Computed values

crystal & space group & method & result \\
\hline
Ag$_{5}$La$_{4}$Ba (110) & P4/mmm & DFT (r2SCAN) & vacuum work function 2.84 eV \\
HNO$_{3}$XeF$_{2}$ & Pnma & r2SCAN+D4 & net magnetization 0.00 μB/atom \\